GaZn7Sr2 [P-4m2] was studied in r²SCAN, where its ρ × λ (worst axis) equals 20.7 ×10⁻¹⁶ Ω m².

Ir3NiCo4 [C2/m] was studied in r²SCAN, where its ρ × λ (worst axis) equals 10.6 ×10⁻¹⁶ Ω m² and its transport spin polarisation equals 27 %.